Calculated properties

ordered BeSnAs1.5P0.5 [C2, monoclinic] | r2SCAN meta-GGA | εs 13
Ba2SrO3 [Fddd] | r2SCAN meta-GGA | εs 38
ZrTeSe4 [P2/m] | r2SCAN and r2SCAN+rVV10 | εs 60
InGa2Te3 [C2/m] | r2SCAN and r2SCAN+rVV10 | εs 11
Al5C3N [P63mc] | r2SCAN meta-GGA | εs 14
Sr5SnSe6 [C2/m, monoclinic] | r2SCAN and r2SCAN+rVV10 | εs 19
NaNiIO6 [P312, trigonal] | r2SCAN meta-GGA | εs 8
Mg2Mn3O8 [C2/m] | r2SCAN+U and HSE06 | εs 13
K2TiF5 [Pnma] | r2SCAN+U and HSE06 | εs 8
Ca2MgTeO6 [C2/m, monoclinic] | r2SCAN meta-GGA | εs 16
tellurium(VI) oxide (TeO3) [C2/m, monoclinic] | r2SCAN and r2SCAN+rVV10 | εs 7
Sr2CuCrO3S [P4/nmm] | r2SCAN and HSE06 | εs 15
Ni3Fe4(PO4)6 [P-1, triclinic] | r2SCAN+U and HSE06 | εs 10
Ba2MnSe2F2 [P-4m2, tetragonal] | r2SCAN and HSE06 | εs 10
Cu2MgO4 [I41/amd, tetragonal] | r2SCAN meta-GGA | εs 9
maricite sodium iron(II) phosphate | r2SCAN+U and HSE06 | εs 10
Hf2Ni2AlSb [I-42d, tetragonal] | r2SCAN meta-GGA | εs 25
monoclinic copper difluoride | PBEsol+U | εs 6
NaTbO2 [I41/amd, tetragonal] | r2SCAN meta-GGA | εs 19
Rb2PdI2Br4 [I4/mmm, tetragonal] | r2SCAN and r2SCAN+rVV10 | εs 25
La2ScVO6 [P21/c, monoclinic] | r2SCAN+U and HSE06 | εs 26
germanous oxide (GeO) [Pmn21, orthorhombic] | r2SCAN and r2SCAN+rVV10 | εs 12
Ag2CuVTe4 [P-42m, tetragonal] | r2SCAN and r2SCAN+rVV10 | εs 10
LiCrP2O7 [P21] | r2SCAN+U and HSE06 | εs 6
tristrontium aluminate (Sr3Al2O6) [I4/mmm, tetragonal] | r2SCAN meta-GGA | εs 12
copper(II) hexafluoroarsenate (Cu(AsF6)2) [P-1, triclinic] | r2SCAN+rVV10 and HSE06 | εs 4
Ca4AsNTe [Cmcm, orthorhombic] | r2SCAN and r2SCAN+rVV10 | εs 24
ordered MgSn0.5Ge0.5N2 [Pmn21, orthorhombic] | r2SCAN meta-GGA | εs 9
SnGeSiO6 [P312, trigonal] | r2SCAN meta-GGA | εs 12
Sr2CaWN4 [Pmn21] | r2SCAN meta-GGA | εs 10
zinc aluminum selenide (ZnAl2Se4) [I-4, tetragonal] | r2SCAN meta-GGA | εs 8
AgBiO2 [P21/m] | r2SCAN and r2SCAN+rVV10 | εs 22